{"formula": "Ag4CuIn", "sg": "#123", "xc": "optPBE-vdW", "remark": "doubtful: it includes the strain energy of another functional's geometry", "formation energy [eV per atom]": 0.06}
{"formula": "Zr6N5O", "sg": "#12", "xc": "TM", "remark": "doubtful: it includes the strain energy of another functional's geometry", "formation energy [eV per atom]": -2.01}
{"formula": "PbZrO3", "sg": "Pbam", "xc": "LDA", "remark": "doubtful: it includes the strain energy of another functional's geometry", "formation energy [eV per atom]": -2.74}
{"formula": "NpSi", "sg": "Cmcm", "xc": "PBEsol+SOC", "remark": "doubtful: it includes the strain energy of another functional's geometry", "formation energy [eV per atom]": -0.33}
{"formula": "Cs3RbC4O4", "sg": "#38", "xc": "revTPSS", "remark": "doubtful: it includes the strain energy of another functional's geometry", "formation energy [eV per atom]": -0.85}
{"formula": "WSeTe", "sg": "Pmmn", "case": "sheet, 1 layer", "xc": "r²SCAN+rVV10", "formation energy [eV per atom]": -0.26}
{"formula": "InSbO3", "sg": "#148", "case": "two-dimensional (2D) nanosheet, 1L", "xc": "r2SCAN", "remark": "doubtful: it includes the strain energy of another functional's geometry", "formation energy [eV per atom]": -1.62}
{"formula": "RhPt2Bi4", "sg": "#12", "xc": "r2SCAN", "formation energy [eV per atom]": -0.25}
{"formula": "Hf4S7Se", "sg": "#8", "xc": "MACE-MPA-0+D3(BJ) (machine-learned potential)", "formation energy [eV per atom]": -1.66}
{"formula": "InAlGaP3", "sg": "#8", "xc": "rMS-RPBEl", "remark": "doubtful: it includes the strain energy of another functional's geometry", "formation energy [eV per atom]": -0.24}
{"formula": "ScZr4In", "sg": "#65", "xc": "mBEEF", "remark": "doubtful: it includes the strain energy of another functional's geometry", "formation energy [eV per atom]": -0.21}
{"formula": "WTi2SiC4", "sg": "P3m1", "xc": "r2SCAN", "formation energy [eV per atom]": -0.08}